AgMg2InSe4 [Cm] / r2SCAN+rVV10 / shear modulus 14 GPa / Young's modulus 38 GPa
InAsTe [Pnma] / r2SCAN+rVV10 / shear modulus 15 GPa / Young's modulus 38 GPa
CrMnSb2 [P-3m1] / r2SCAN / shear modulus 37 GPa / Young's modulus 93 GPa
Ni2PtGa [P4/mmm] / r2SCAN / shear modulus 92 GPa / Young's modulus 240 GPa
BaNiGe [Pnma] / r2SCAN / shear modulus 22 GPa / Young's modulus 57 GPa
TaFePd6 [P4/mmm] / r2SCAN / shear modulus 77 GPa / Young's modulus 205 GPa
Li4Mn2Si3O10 [C2/c] / r2SCAN+U / shear modulus 45 GPa / Young's modulus 115 GPa
NdCu3Fe4O12 [Im-3] / r2SCAN+U / shear modulus 103 GPa / Young's modulus 266 GPa